ThZr5Ni2 [P21/m] was studied in DFT-r2SCAN, where its shear modulus G equals 31 GPa and its modulus of elasticity in tension equals 83 GPa.

Within r2SCAN+rVV10, ZnAl2SnO5 [I4mm] is found to have a mean atomic volume of 13.0 A^3/atom.

PbGeTe2 [R3m] was studied in r2SCAN+rVV10, where its theoretical band-gap energy equals 0.93 eV.

Within DFT-r2SCAN, the (02-21) facet of Ta<sub>3</sub>O [R-3c] is found to have a surface energy per unit area of 2.22 J/m².

Within r2SCAN+rVV10, Ag2CuSbO4 [P1] (remark: the magnetic order is undecided) is found to have a magnetic moment per atom of 0.07 μB per atom.

Within DFT-r2SCAN, LaVAl<sub>2</sub> [Pmma] is found to have a mean atomic volume of 22.3 A^3/atom.

Within DFT-r2SCAN, the (102) facet of Fe<sub>2</sub>CoPt [P4/mmm] is found to have a work function φ of 4.50 eV.

Within r2SCAN+rVV10, Y<sub>3</sub>AlSb<sub>4</sub> [Cmmm] is found to have a magnetic moment per atom of 0.00 μB per atom.

CsNbN<sub>2</sub> [Fd-3m] was studied in DFT-HSE06, where its theoretical direct band gap equals 2.61 eV, its calculated density equals 4.84 g/cm3 and its energy above the convex hull of competing phases equals 5 meV atom⁻¹.

NaGaCr<sub>2</sub>O<sub>4</sub> [R3m] was studied in r2SCAN+U, where its calculated density equals 4.89 g/cm3, its energy above the convex hull of competing phases equals 45 meV atom⁻¹ and its electronic density of states at the Fermi level N(E<sub>F</sub>) equals 0.05 per eV per atom.

InRuO<sub>4</sub> [P2<sub>1</sub>/c] was studied in DFT-r2SCAN, where its m<sub>net</sub> per magnetic atom (spins free to rotate) equals 0.00 μ_B.

BaZn<sub>4</sub>O<sub>5</sub> [Pmn2<sub>1</sub>] was studied in DFT-r2SCAN, where its mean atomic volume equals 13.2 A^3/atom.

Within DFT-r2SCAN, the (11-3) surface of CuCoSe2 [Cm] is found to have a surface energy per unit area of 0.42 J/m².

Within DFT-r2SCAN, K<sub>12</sub>Ga<sub>5</sub>Ge<sub>7</sub>H<sub>41</sub> [Pm] is found to have a magnetic moment per atom of 0.00 μB per atom.

CuMgNiO3 [Cm] (start: HSE06) was studied in DFT (HSE06), where its HSE06 starting-point band gap for G0W0 equals 3.03 eV.

AlMo3O6 [R-3] was studied in DFT-r2SCAN, where its formation enthalpy equals -2.20 eV per atom.

Zn3Bi [P-1] was studied in r2SCAN+rVV10, where its formation enthalpy equals 0.01 eV per atom.

Within r2SCAN+U, NiFeHTeO<sub>6</sub> [P2<sub>1</sub>] is found to have a theoretical direct band gap of 2.02 eV.

Within DFT-r2SCAN, Au<sub>7</sub>Sn<sub>2</sub>C [P-1] is found to have a mean atomic volume of 18.9 A^3/atom.

Within r2SCAN+rVV10, AlSnN [P3m1] is found to have a mean atomic volume of 15.8 A^3/atom.

Within DFT-r2SCAN, Y7B [Pmmn] (remark: the magnetic order is undecided) is found to have a maximum local magnetic moment of 0.41 μ_B, a magnetization of 0.19 T, an absolute spin polarisation at the Fermi level of 3 % and an energy of the lowest non-ferromagnetic order relative to the ferromagnetic state of 0.0 meV per magnetic atom.

Within DFT-r2SCAN, Co3Rh5 [P-4m2] is found to have a maximum local magnetic moment of 2.28 μ_B, a magnetization of 1.23 T, an absolute spin polarisation at the Fermi level of 56 % and an energy of the lowest non-ferromagnetic order relative to the ferromagnetic state of 142 meV per magnetic atom.

Within DFT-r2SCAN, GdCu<sub>3</sub>O<sub>3</sub> [Im-3] (remark: the magnetic order is undecided) is found to have a magnetic moment per atom of 0.50 μB per atom.

Sc<sub>2</sub>SbTe<sub>3</sub> [P3m1] was studied in r2SCAN+rVV10, where its mean atomic volume equals 29.6 A^3/atom.

Within r2SCAN+rVV10, AgZn<sub>2</sub>InSe<sub>4</sub> [Pc] is found to have a magnetic moment per atom of 0.00 μB per atom.

Ba<sub>2</sub>Zn<sub>3</sub>Se<sub>5</sub> [Pca2<sub>1</sub>] was studied in DFT-r2SCAN, where its formation enthalpy equals -1.44 eV per atom.

Within DFT-r2SCAN, the (11-23) surface of HfCo3 [R-3m] is found to have a surface energy per unit area of 2.49 J/m².

Rh<sub>3</sub>O<sub>5</sub>(OH) [Pmn2<sub>1</sub>] was studied in DFT-r2SCAN, where its formation enthalpy equals -0.97 eV per atom.

MgHgZn<sub>2</sub>Te<sub>4</sub> [I-4] was studied in r2SCAN+rVV10, where its formation enthalpy equals -0.55 eV per atom.

ZnGe2MoO8 [P2] was studied in AFQMC on cohesion (with the RPA's size correction), where its E<sub>coh</sub> (AFQMC) equals 4.95 eV per atom and its proportion of the cohesion energy arising from correlation effects equals 51 %.

Within DFT-r2SCAN, Sr<sub>4</sub>ScO<sub>5</sub> [I4/m] is found to have a formation enthalpy of -3.01 eV per atom.

Within r2SCAN+U, Zn<sub>7</sub>FeScO<sub>10</sub> [Pm] is found to have a shear modulus G of 48 GPa and a modulus of elasticity in tension of 131 GPa.